[r2SCAN] In-site-doped In2O3 (Ia-3) with [Mo]/([Mo] + [In]) = 1.56% (4.8×10²⁰ cm⁻³), periodic supercell, dopant charge state q = 0, site next to 6 O, undoped r2SCAN cell parameters, site point group -3, SOC not included (remark: not checked against measurements; another form is close in energy, and other methods may prefer it; dopant states pin the Fermi level, so the carrier count is an estimate): mean energy of the minority-spin Mo d level in the conduction band above the valence band edge = 4.57 eV, bottom of the Mo d level in the conduction band in the minority-spin channel, referenced to the valence band maximum = 4.43 eV, highest energy of the minority-spin Mo d-like states in the conduction band above the top of the valence band = 4.66 eV, occupation of the minority-spin Mo d state in the CB = 0.0 %, fraction of the minority-spin Mo d conduction-band state localized on Mo = 55 %